formula & functional & result \\
\hline
sample 14 of the contact of amorphous Ti0.50Si0.50 on silicon with Si replaced by B at plane 4, site 4 (4 Si neighbours) & r2SCAN (VASP, relaxed, k points: 4) & segregation energy from the bulk -0.54 eV; shift of the electron barrier 0.499 eV; volume added by the dopant -9.67 Å³ \\
Ga for Ge in the film (site 13, with 8 Ti and 1 Si as neighbours) at a contact of amorphous Ti0.50(Si,Ge)0.50 on Si0.5Ge0.5, sample 3 & HSE06 (VASP, unrelaxed, k points: 2) & segregation energy from the bulk -0.3 eV; shift of the electron barrier 0.000 eV \\
C jump across Si(II)-O-Si(IV) bridge no. 2 (bond angle 128°) in model A of the SiO2/Si(110) interface at a strain of -0.1% & r2SCAN (CP2K, on a learned potential's structure, basis: DZVP) & migration barrier 0.96 eV \\
In_Si at the a-Ti0.50(Si,Ge)0.50/Si0.5Ge0.5 interface (layer 1, site 5, neighbors: 4 Ti + 2 Si, wide sample 4) & HSE06 + spin-orbit coupling & segregation energy from the bulk -0.91 eV; shift of the electron barrier 0.034 eV \\
O-doped Mo Σ9(221) grain boundary (interstitial site 1) & DFT (r2SCAN) & segregation energy per defect -2.39 eV; boundary energy 0.99 J/m²; excess volume 0.448 Å; specific resistance 1.091 fΩ m² \\
a (21-30) grain boundary in Ru, second form, with C in hole 1 & r2SCAN (our DFT code, on a learned potential's structure, mesh ang: 32) & segregation energy per defect -1.32 eV \\
As substituting for Si in atomic layer 2 (site 3, coordinated by 1 Ti, 3 Ge and 1 Si) in sample 4 of an amorphous Ti0.33(Si,Ge)0.67 contact on Si0.5Ge0.5 & DFT (r2SCAN) & volume added by the dopant 3.14 Å³; energy left once the dopant is taken out 0.00071 eV; volume change left once the dopant is taken out, in size 0.11 Å³ \\
sample 14 of the contact of amorphous Ti0.50Si0.50 on silicon with Si replaced by As at plane 2, site 1 (4 Si neighbours) & HSE06 + spin-orbit coupling & segregation energy from the bulk -0.72 eV; shift of the electron barrier -0.103 eV \\
Si/amorphous Ti0.50Si0.50 interface (sample 11) with In in place of Si at site 1 of layer 1 (neighboring atoms: 3 Ti and 3 Si) & a tunnelling model on HSE06 + spin-orbit coupling & log10 of the contact resistivity in Ω cm² -8.54 \\
chemisorbed oxygen on Ag(111) with +2% lattice strain & the mean of r2SCAN and BEEF-vdW & O adsorption energy at 1/4 ML -0.45 eV; O adsorption energy from 1/4 to 1/2 ML 0.48 eV; O adsorption energy from 1/2 to 1 ML 1.52 eV; change in work function at 1/4 ML 1.15 eV; upright O vibration at 1/4 ML 347 cm⁻¹; energy of swapping the top two layers under oxygen 0.00 eV/atom \\
elementary hydrogen diffusion step via As–Si⁴⁺–CH2 around site 31 of the amorphous SiO2 network (model E, substitutional As and CH2 at O positions, 120° and 120° Si–O–Si angles) & PET-MAD (a learned potential) & formation energy relative to the atom in crystalline Si -1.97 eV; migration barrier 2.40 eV \\
Σ3(111) GB in Rh with P and S co-segregated to the large- and small-volume substitutional sites, respectively, in a 2-fold supercell & r2SCAN (CP2K, on a learned potential's structure, mesh ang: 28, transmission mesh ang: 130) & specific resistance 1.114 fΩ m² \\